PET-OMat-S+D3(BJ) (machine-learned potential) gives the RbTlCdSe2 (010) surface (No. 12) (6.6 Å slab) an E_surf of 0.39 J/m^2.